Computed values

KNa2Hg3SbP (R3m), on the lattice of KNa2Au3SbP
functional: HSE
DOS within ~0.2 eV of EF: 0.478 states/eV per atom

Zr₂GeSiO₈ (C2/m)
functional: GGA-PBEsol
remark: without LO-TO splitting
highest Γ-point phonon frequency: 807 cm-1

YTiB4 (Pmmm)
functional: PBEsol+DMFT
largest lasting magnetic moment of any d shell in the paramagnetic regime: 0.094 μB
largest unscreened (instantaneous) d-shell local moment: 1.534 μB
effective mass enhancement: 1.064

Ni₅GeSi (P4/mmm)
functional: BLYP
DOS within ~0.2 eV of EF: 0.282 states/eV per atom

CoAlRuCu (I4/mmm)
functional: optB86b-vdW
remark: doubtful: it includes the strain energy of another functional's geometry
formation energy per atom: -0.14 eV per atom

FeIr₃Rh (Cm)
functional: r²SCAN
remark: not the ground state
mean atomic volume: 13.8 Å3/atom

Sc₂MgSi₂ (P4/mbm)
functional: GGA-PBEsol
elastic stiffness coefficient c44: 92.22 GPa
VRH Poisson's ratio: 0.207
polycrystalline P-wave velocity: 7.582 km s⁻¹
aggregate shear-wave velocity VS: 4.610 km s⁻¹
ΘD (elastic): 576.8 K

Pt₂AlGe (Pmc2₁)
functional: r²SCAN
aggregate shear-wave velocity VS: 2.223 km s⁻¹
ΘD (elastic): 294.7 K